Calculated properties

ZrNiSi2 [Pmn21], (100) surface, 5.8 Å film by GGA-PBE → electron work function 4.12 eV